{"compound": "amorphous Si3N4 surface with 4.3 NH2 nm⁻² and 4.3 NH nm⁻²", "system": "reaction APTES → C9H22NO3Si* + H* (by N-H scission, opening one of the surface's Si-N bonds; APTES = (3-aminopropyl)triethoxysilane), surface cell area 1.16 nm², p = 10 Pa", "method": "transition-state theory on HSE06-D3(BJ)//r²SCAN+rVV10", "remark": "r2SCAN+rVV10 missed its lab check on sticking probabilities; crowded by its periodic images; its edge-sharing tetrahedra may be unusually reactive; one patch of a glass that a learned potential made; the slab has a lower form", "Arrhenius Ea of the reaction from the adsorbed state at 250 °C [eV]": 1.29, "log10 of the rate constant from the adsorbed state in s⁻¹ at 250 °C": 1.4, "log10 kr (reverse reaction, kr in s⁻¹) at 250 °C": 1.8, "log10 of the forward turnover frequency in s⁻¹ at 250 °C, neglecting the reverse reaction": -2.2}
{"compound": "amorphous SiO2 with 4.1×10¹⁴ OH/cm²", "system": "reaction O-H* + MoO2Cl2 → O-MoO2Cl* + HCl at a full inhibitor layer of butyl(dimethylamino)dimethylsilane (bound by SiMe2(nBu)(NMe2) + H* → SiC6H15* + C2H7N; 2.1 per nm²), less one molecule per cell,, surface cell area 1.45 nm², p = 10 Pa", "method": "transition-state theory on HSE06-D3(BJ)//r²SCAN+rVV10", "remark": "not checked against measurements; one patch of a glass that a learned potential made; the slab has a lower form; with estimated vibrations", "Arrhenius Ea of the reaction from the adsorbed state at 400 °C [eV]": 0.67, "log10 of the rate constant from the adsorbed state in s⁻¹ at 400 °C": 6.8, "log10 kr (reverse reaction, kr in s⁻¹) at 400 °C": 8.7, "Arrhenius activation energy of the gaseous product's desorption step, 400 °C [eV]": 0.37, "common logarithm of k_des in s⁻¹ for the volatile product at 400 °C": 12.9, "log10 of the fraction of impinging molecules that react at 400 °C": -4.8}
{"compound": "amorphous Al2O3 with 7.2 OH per nm²", "system": "reaction O-H* + BCl3 → O-BCl2* + HCl, 1.11 nm² cell, gas at 10 Pa", "method": "transition-state theory on optB88-vdW//r²SCAN+rVV10", "remark": "r2SCAN+rVV10 missed its lab check on sticking probabilities; a lower path may exist; includes a surface proton's move; one patch of a glass that a learned potential made; other bonds change too; the saddle may be that of another motion; the slab has a lower form; with estimated vibrations", "Arrhenius Ea of the reaction from the adsorbed state at 250 °C [eV]": 0.66, "log10 of the rate constant from the adsorbed state in s⁻¹ at 250 °C": 7.0}
{"compound": "Ru(0001) (clean surface)", "system": "reaction Hf(NMe2)4 → C8H23HfN4* + H* (by C-H scission; Hf(NMe2)4 = tetrakis(dimethylamido)hafnium) at a full inhibitor layer of pyridine (bound by pyridine → pyridine*; 2.5 per nm²), surface cell area 1.57 nm², p = 10 Pa", "method": "transition-state theory on r²SCAN+rVV10", "remark": "not checked against measurements; an unconfirmed saddle; the inhibitors move aside, over an unknown barrier; with estimated vibrations", "Arrhenius Ea of the reaction from the adsorbed state at 250 °C [eV]": 0.87, "log10 of the attempt frequency for reaction from the adsorbed state in s⁻¹ at 250 °C": 8.6, "log10 of the rate constant from the adsorbed state in s⁻¹ at 250 °C": 0.2, "log10 kr (reverse reaction, kr in s⁻¹) at 250 °C": 8.5, "log10 of the fraction of impinging molecules that react at 250 °C": -10.7}